According to r2SCAN+rVV10, MoCl5 adsorbed on a full inhibitor layer of 3-hexyne (bound by hexyne → C6H9* + H*; 2.6 per nm²), less one molecule per cell, on bare C54-phase TiSi<sub>2</sub>(001) (1.57 nm² cell) (remark: the slab has a lower form) has a shortest distance from the molecule's Mo to the surface's Si of 2.47 Å, a shortest distance from the molecule's Cl to the surface's Ti of 2.38 Å, a z(Mo, precursor) − z(top heavy atom, undisturbed layer) of -1.5 Å and a total Bader charge of the adsorbed molecule of -1.91 e.